CoI₃ (R-3, No. 148), nanosheet, 1-layer by r2SCAN -> hole effective mass (harmonic mean over directions) 0.730 m₀